{"compound": "iron indium gallium selenide (Fe2InGa3Se8)", "space_group": "C2, #5", "system": "ferromagnetic order", "method": "PBEsol", "formation enthalpy [eV per atom]": -0.4}
{"compound": "intermetallic RuCu4Al5", "space_group": "C2/m, #12", "method": "LDA", "remark": "doubtful: it includes the strain energy of another functional's geometry", "formation enthalpy [eV per atom]": -0.3}
{"compound": "intermetallic Mn2HgGa", "space_group": "P4/mmm, #123", "method": "PBEsol", "formation enthalpy [eV per atom]": 0.2}
{"compound": "Pb2S3SeSn2", "space_group": "R-3m, #166", "method": "r2SCAN", "formation enthalpy [eV per atom]": -0.5}
{"compound": "intermetallic BaAg4Sn", "space_group": "F-43m, #216", "method": "PBEsol", "formation enthalpy [eV per atom]": -0.2}
{"compound": "calcium copper bromide (CaCuBr6)", "space_group": "R-3, #148", "method": "r2SCAN", "remark": "doubtful: it includes the strain energy of another functional's geometry", "formation enthalpy [eV per atom]": -0.9}
{"compound": "lutetium niobium oxide (LuNbO4)", "space_group": "P2/c, #13", "method": "TPSS", "remark": "doubtful: it includes the strain energy of another functional's geometry", "formation enthalpy [eV per atom]": -3.2}
{"compound": "Ti3Cu4SiGe", "space_group": "P-6", "method": "PBEsol", "formation enthalpy [eV per atom]": -0.4}
{"compound": "intermetallic VCu", "space_group": "P4/mmm, #123", "method": "RPA@PBEsol", "remark": "doubtful: it includes the strain energy of another functional's geometry", "formation enthalpy [eV per atom]": 0.1}
{"compound": "intermetallic WRu2Ni3Al4", "space_group": "P4mm, #99", "method": "r2SCAN", "formation enthalpy [eV per atom]": -0.5}
{"compound": "sodium lithium platinum oxide (NaLi3PtO4)", "space_group": "P1, #1", "method": "PBEsol", "formation enthalpy [eV per atom]": -1.3}
{"compound": "intermetallic NiIn5", "space_group": "P4/mmm, #123", "method": "PBEsol", "formation enthalpy [eV per atom]": 0.0}
{"compound": "AlAs2In2Sb", "space_group": "Imm2, #44", "method": "rev-vdW-DF2", "remark": "doubtful: it includes the strain energy of another functional's geometry", "formation enthalpy [eV per atom]": -0.2}
{"compound": "AsGa2P", "space_group": "P-3m1, #164", "method": "r2SCAN", "formation enthalpy [eV per atom]": 0.0}
{"compound": "intermetallic Ga5Sn3", "space_group": "P4/mmm, #123", "method": "PET-OMAD-S (machine-learned potential)", "formation enthalpy [eV per atom]": 0.0}
{"compound": "SSe3Ti2", "space_group": "P21/m, #11", "method": "HSE06", "remark": "doubtful: it includes the strain energy of another functional's geometry", "formation enthalpy [eV per atom]": -1.2}